Calculated properties

Q: What does r2SCAN+rVV10 give for the band of the Si-Si stretch of SiH2 bonded to two Si (mixed with the motion of the slab's own bonds; the higher in wavenumber of 2 such; one mode per cell) at the reacting site after the step SiH2(g) → SiH2* (at the two atoms of one dimer (bare Si and bare Si)) on Si(001)-2×1 surface without adsorbates (supercell cross-section 2.4 nm²) (remark: the product may have lower forms)?
A: The ω$_{harm}$ is 515 1/cm and the harmonic vibrational frequency upon H-to-D isotopic substitution is 504 1/cm.

Task: estimate the GGA-PBEsol result for the band of the N-H stretch of hydrogen-bonded NH2 bonded to Ga (3 modes per cell) on GaN(0001), with NH2 on three in four of the top Ga atoms and NH3 on the rest (1.0 nm² cell) (remark: the slab has an unscreened polarization field).
Answer: intensity-weighted centroid of the harmonic frequencies 3165 1/cm

Task: estimate the r2SCAN+rVV10 result for the band of the wag of NH2 bonded to Al and Mo (mixed with the twist of NH2 bonded to Al and Mo; one mode per cell) at the reacting site after the step N-H* + MoO2Cl2 → N-MoO2Cl* + HCl on (10$\bar{1}$0) surface of AlN with one NH$_2$ group bonded to each outermost aluminum and one hydrogen atom to each outermost nitrogen (supercell cross-section 0.9 nm²) (remark: the product may have lower forms).
Answer: ω$_{harm}$ 938 1/cm and harmonic vibrational frequency upon H-to-D isotopic substitution 736 1/cm

Task: estimate the RPBE at r2SCAN's lattice result for a complex of an As dopant on a Si site and O at an interstitial site in 4H-carborundum (4H polytype, charge -1, Cs symmetry, local vibrational mode: the only one, mostly of atoms other than the defect's O, in a phonon gap) (remark: its lab check passed, but had no case like this).
Answer: harmonic vibrational wavenumber 629 1/cm